rev-vdW-DF2 gives trigonal Mo2NbSe2Te4 (P3m1) a volume per atom of 24.8 Å³ per atom.

r2SCAN predicts that orthorhombic zirconium disilicide (Cmcm) (+0.75% uniaxial strain along [100]) has an E_strain of 0.611 meV per atom and an axial stress under uniaxial loading (tensile positive) of 1.551 GPa.

r2SCAN gives tetragonal boron antimonide (P42/mnm) (+3.6% shear strain between [110] and [001]) (remark: doubtful) an average electron effective mass of 0.36 m₀.

r2SCAN predicts that Heusler TiCo2Al has a volume per atom of 12.2 Å³ per atom.